formula & space group & functional & plasma frequency [eV] & root mean square (RMS) electron velocity on the Fermi surface [×10⁵ m/s] & ρ$_{0λ}$ product [×10⁻¹⁶ Ω m²] & minimum unscreened plasma frequency [eV] & maximum Drude plasma frequency [eV] & resistivity scaling figure of merit ρλ for the best axis [×10⁻¹⁶ Ω m²] \\
\hline
W$_{2}$Be$_{17}$ & R$\bar{3}$m, #166 & DFT-r2SCAN & 3.97 & 4.41 & 15.5 & 3.87 & 4.16 & 14.8 \\
Ni$_{6}$RhZn$_{2}$ & C2/m, #12 & DFT-r2SCAN & 4.58 & 3.22 & 9.96 & 4.41 & 4.75 & 9.42 \\
Ta$_{4}$Nb$_{4}$Pd & I4/mmm, #139 & DFT-r2SCAN & 4.95 & 4.54 & 10.2 & 4.49 & 5.76 & 7.66 \\
Ni2Ru3Ir6 & P-1 & DFT-r2SCAN & 4.32 & 3.04 & 8.92 & 3.97 & 4.60 & 7.96 \\